monoclinic Ti₂Pt₂GeSi (Pm), As_Si (site 3 of 4), 1/8 substitution by HSE06 => calculated maximum bandgap in the neighbourhood of the Fermi energy 1.598 eV, calculated ε(lowest unoccupied) − ε(highest occupied) 0.000 eV
BaSrGeS4 (P21/m), B substituting for Ge, 25% B by PBEsol => calculated maximum bandgap in the neighbourhood of the Fermi energy 1.950 eV, calculated ε(lowest unoccupied) − ε(highest occupied) 0.000 eV
monoclinic InGaAlP₃ (Pm), Si_Ga (site 1 of 2), 1/4 substitution by HSE06 => calculated maximum bandgap in the neighbourhood of the Fermi energy 1.560 eV, calculated ε(lowest unoccupied) − ε(highest occupied) 0.000 eV
monoclinic Rb₂FeI₄ (P2₁) by HSE06 (remark: doubtful) => calculated maximum bandgap in the neighbourhood of the Fermi energy 3.378 eV